DFT-r2SCAN run on LaPd2Al2 in P4/nmm, neutral Pd-on-Al antisite (Pd_Al) (4-fold site), cell size N_atoms = 30 finished: mean outward shift of the defect site's first shell of neighbours = 0.131 Å, largest shift of a host atom = 0.133 Å
DFT-r2SCAN run on Ba8Rh3Ag in R-3m, neutral Ba vacancy (next to 3 Rh), 24-atom cell finished: mean outward shift of the defect site's first shell of neighbours = 0.283 Å, largest shift of a host atom = 0.340 Å
DFT-r2SCAN run on Ba2NiP in R3m, neutral Ba vacancy (V_Ba) (site 2 of 2), cell size N_atoms = 28 finished: mean outward shift of the defect site's first shell of neighbours = 0.011 Å, largest shift of a host atom = 0.133 Å
DFT-r2SCAN run on Y2ScInO in P4/mmm, neutral O vacancy (V_O), cell size N_atoms = 30 finished: mean outward shift of the defect site's first shell of neighbours = 0.028 Å, largest shift of a host atom = 0.093 Å